Simulation summary

At the r²SCAN level, Zr3Ru [No. 71] shows a density of 7.739 g/cm³, a mean distance to the nearest neighbour of 2.798 Å, a lattice constant a of 3.336 Å, a lattice constant b of 4.906 Å, a lattice constant c of 9.827 Å and a mean distance from the Zr site to its 8 nearest neighbours of 3.026 Å. According to r²SCAN, Lu2Al2GaN5 [No. 166] has a density of 8.575 g/cm³, a mean distance to the nearest neighbour of 2.161 Å, a lattice constant a of 3.115 Å, a lattice constant c of 37.58 Å and a mean distance from the Al site to its 6 nearest neighbours of 2.127 Å. According to r2SCAN+D3(BJ), ZrPb2S5Se [No. 156] has a density of 5.618 g/cm³, a mean distance to the nearest neighbour of 2.656 Å, a lattice constant a of 3.785 Å, a lattice constant c of 17.75 Å and a mean distance from the Pb site to its 6 nearest neighbours of 2.697 Å. According to r²SCAN, NbVMo [P3m1] has a density of 8.506 g/cm³, a mean distance to the nearest neighbour of 2.684 Å, a lattice constant a of 4.379 Å, a lattice constant c of 2.819 Å and a mean distance from the V site to its 8 nearest neighbours of 2.731 Å.